First-principles data

compound; symmetry; functional; result
GaLa2P; Cmcm, no. 63; r2SCAN; "mean free path above which phonons carry half of the heat at 300 K (Boltzmann transport, r²SCAN) 35.3 nm; τ_4ph⁻¹/τ_tot⁻¹ for heat-carrying modes (r2SCAN-BTE, T = 300 K) 7.4 %; κL(isotopically pure)/κL(natural) − 1 (r2SCAN, 300 K) 0.2 %"
GaMg3N; Pm-3m, no. 221; r2SCAN; "mean free path above which phonons carry half of the heat at 300 K (Boltzmann transport, r²SCAN) 12.0 nm; τ_4ph⁻¹/τ_tot⁻¹ for heat-carrying modes (r2SCAN-BTE, T = 300 K) 13.6 %"
Sc3AsTe3; P21/m, no. 11; r2SCAN+rVV10; "mean free path above which phonons carry half of the heat at 300 K (Boltzmann transport, r²SCAN) 42.2 nm; τ_4ph⁻¹/τ_tot⁻¹ for heat-carrying modes (r2SCAN-BTE, T = 300 K) 4.8 %"
GaLa3Te2; Fddd, no. 70; r2SCAN; "mean free path above which phonons carry half of the heat at 300 K (Boltzmann transport, r²SCAN) 38.2 nm; τ_4ph⁻¹/τ_tot⁻¹ for heat-carrying modes (r2SCAN-BTE, T = 300 K) 10.8 %"
Mo2O3; R-3c; r2SCAN; "mean free path above which phonons carry half of the heat at 300 K (Boltzmann transport, r²SCAN) 72.8 nm; τ_4ph⁻¹/τ_tot⁻¹ for heat-carrying modes (r2SCAN-BTE, T = 300 K) 0.9 %"
SnMnF6; R-3, no. 148; r2SCAN+rVV10; "mean free path above which phonons carry half of the heat at 300 K (Boltzmann transport, r²SCAN) 13.4 nm; τ_4ph⁻¹/τ_tot⁻¹ for heat-carrying modes (r2SCAN-BTE, T = 300 K) 15.0 %"
Bi2SbTe3; P-3m1; r2SCAN+rVV10; "mean free path above which phonons carry half of the heat at 300 K (Boltzmann transport, r²SCAN) 15.6 nm; τ_4ph⁻¹/τ_tot⁻¹ for heat-carrying modes (r2SCAN-BTE, T = 300 K) 12.8 %"
In3AgAs2Te2; P-4m2, no. 115; r2SCAN; "mean free path above which phonons carry half of the heat at 300 K (Boltzmann transport, r²SCAN) 35.0 nm; τ_4ph⁻¹/τ_tot⁻¹ for heat-carrying modes (r2SCAN-BTE, T = 300 K) 26.1 %"
Si2Se; Cmcm, no. 63; r2SCAN+rVV10; "mean free path above which phonons carry half of the heat at 300 K (Boltzmann transport, r²SCAN) 52.3 nm; τ_4ph⁻¹/τ_tot⁻¹ for heat-carrying modes (r2SCAN-BTE, T = 300 K) 12.6 %"
Pb3Cu6ZnFe2S12; I-4; r2SCAN; "mean free path above which phonons carry half of the heat at 300 K (Boltzmann transport, r²SCAN) 56.5 nm; τ_4ph⁻¹/τ_tot⁻¹ for heat-carrying modes (r2SCAN-BTE, T = 300 K) 10.8 %"
Pt2HgS3; P-3m1, no. 164; r2SCAN; "mean free path above which phonons carry half of the heat at 300 K (Boltzmann transport, r²SCAN) 35.1 nm; τ_4ph⁻¹/τ_tot⁻¹ for heat-carrying modes (r2SCAN-BTE, T = 300 K) 7.7 %; κL(isotopically pure)/κL(natural) − 1 (r2SCAN, 300 K) 0.9 %"
AgLa3O; Cmcm, no. 63; r2SCAN; "mean free path above which phonons carry half of the heat at 300 K (Boltzmann transport, r²SCAN) 13.9 nm; τ_4ph⁻¹/τ_tot⁻¹ for heat-carrying modes (r2SCAN-BTE, T = 300 K) 7.2 %; κL(isotopically pure)/κL(natural) − 1 (r2SCAN, 300 K) 0.07 %"
SnCdGeAsP; P1, no. 1; r2SCAN+rVV10; "mean free path above which phonons carry half of the heat at 300 K (Boltzmann transport, r²SCAN) 38.4 nm; r2SCAN+rVV10 four-phonon scattering fraction for heat-carrying modes at 300 K 14.7 %"
SnSiTe3; P-31m, no. 162; r2SCAN+rVV10; "mean free path above which phonons carry half of the heat at 300 K (Boltzmann transport, r²SCAN) 34.1 nm; τ_4ph⁻¹/τ_tot⁻¹ for heat-carrying modes (r2SCAN-BTE, T = 300 K) 6.3 %"
pyrite-type PbO2; -; r2SCAN; "mean free path above which phonons carry half of the heat at 300 K (Boltzmann transport, r²SCAN) 8.2 nm; τ_4ph⁻¹/τ_tot⁻¹ for heat-carrying modes (r2SCAN-BTE, T = 300 K) 15.0 %; κL(isotopically pure)/κL(natural) − 1 (r2SCAN, 300 K) 0.1 %"
AgIn3Sb2Te2; P-4m2; r2SCAN+rVV10; "mean free path above which phonons carry half of the heat at 300 K (Boltzmann transport, r²SCAN) 37.8 nm; τ_4ph⁻¹/τ_tot⁻¹ for heat-carrying modes (r2SCAN-BTE, T = 300 K) 30.0 %"
AuY2Se; Cmcm, no. 63; r2SCAN; "mean free path above which phonons carry half of the heat at 300 K (Boltzmann transport, r²SCAN) 16.5 nm; τ_4ph⁻¹/τ_tot⁻¹ for heat-carrying modes (r2SCAN-BTE, T = 300 K) 12.0 %"
W5Ag4O17; P-1, no. 2; r2SCAN; "mean free path above which phonons carry half of the heat at 300 K (Boltzmann transport, r²SCAN) 7.7 nm; τ_4ph⁻¹/τ_tot⁻¹ for heat-carrying modes (r2SCAN-BTE, T = 300 K) 14.8 %"
Cu3Se2S; Cmcm, no. 63; r2SCAN; "mean free path above which phonons carry half of the heat at 300 K (Boltzmann transport, r²SCAN) 9.6 nm; τ_4ph⁻¹/τ_tot⁻¹ for heat-carrying modes (r2SCAN-BTE, T = 300 K) 34.7 %"
Sn2ZrSe4; Pbam, no. 55; r2SCAN+rVV10; "mean free path above which phonons carry half of the heat at 300 K (Boltzmann transport, r²SCAN) 7.0 nm; lattice contribution to the thermal conductivity at 300 K (directional average, single isotope per element, r2SCAN + BTE) 1.24 W m⁻¹ K⁻¹; τ_4ph⁻¹/τ_tot⁻¹ for heat-carrying modes (r2SCAN-BTE, T = 300 K) 14.4 %; largest eigenvalue of κ_lat (r2SCAN, phonon BTE, T = 300 K) 2.76 W m⁻¹ K⁻¹; gain in phonon thermal conductivity at 300 K on removing isotope scattering (r2SCAN with a dispersion correction) 1.27 %"
InTiZrN; P-3m1, no. 164; r2SCAN; "mean free path above which phonons carry half of the heat at 300 K (Boltzmann transport, r²SCAN) 37.7 nm; τ_4ph⁻¹/τ_tot⁻¹ for heat-carrying modes (r2SCAN-BTE, T = 300 K) 7.0 %"
Gd2ZrO5; Cmcm; r2SCAN; "mean free path above which phonons carry half of the heat at 300 K (Boltzmann transport, r²SCAN) 60.4 nm; τ_4ph⁻¹/τ_tot⁻¹ for heat-carrying modes (r2SCAN-BTE, T = 300 K) 5.7 %"
forsterite (Mg2SiO4); -; r2SCAN; "mean free path above which phonons carry half of the heat at 300 K (Boltzmann transport, r²SCAN) 29.7 nm; τ_4ph⁻¹/τ_tot⁻¹ for heat-carrying modes (r2SCAN-BTE, T = 300 K) 4.0 %"
VPtO4; I41md, no. 109; r2SCAN; "mean free path above which phonons carry half of the heat at 300 K (Boltzmann transport, r²SCAN) 82.2 nm; τ_4ph⁻¹/τ_tot⁻¹ for heat-carrying modes (r2SCAN-BTE, T = 300 K) 4.4 %"